First-principles data

At the r2SCAN level, tetragonal sodium zinc gallium selenide (NaZn2GaSe4) (I-42m, No. 121) shows an electronic dielectric constant used for the polaron calculation of 5.79 and a static dielectric constant ε0 in the Fröhlich polaron model of 9.0.

According to perturbation theory for the dielectric response (r2SCAN), monoclinic TeBrO3F5 (P21/c, No. 14) has an electronic dielectric constant used for the polaron calculation of 2.47.

According to perturbation theory for the dielectric response (r2SCAN), BaCdS2 (Pnma) has an electronic dielectric constant used for the polaron calculation of 5.52.

According to perturbation theory for the dielectric response (r2SCAN), tetragonal sodium cadmium tin sulfide (Na2CdSnS4) (I-4, No. 82) has an electronic dielectric constant used for the polaron calculation of 4.25.

According to r2SCAN, tetragonal Zn2GeSe4 (I-42m, No. 121) has an electronic dielectric constant used for the polaron calculation of 6.72 and a static dielectric constant ε0 in the Fröhlich polaron model of 9.5.